- ZnO, F_O-N_O pair, charge +1, spin 1/2, about Cs symmetry, nucleus: Zn with 3 O at 1.95 to 1.97 Å and 1 N at 2.03 Å, 2.03 Å from the atom with the most spin, mean of 2 alike: HSE06 (remark: the isotropic part lacks core polarization) principal component of A(⁶⁷Zn) with the smallest absolute value -6.97 MHz, intermediate-magnitude principal value of the ⁶⁷Zn hyperfine tensor -10.9 MHz, ⁶⁷Zn A-tensor principal value (largest by magnitude) 15.7 MHz